[DFT-r2SCAN] LiHfCuP₂ in P3m1, No. 156: shear modulus of elasticity = 71 GPa, modulus of elasticity in tension = 174 GPa
[r2SCAN+rVV10] actinium tribromide (AcBr₃) in P6₃/m, No. 176: shear modulus of elasticity = 15 GPa, modulus of elasticity in tension = 39 GPa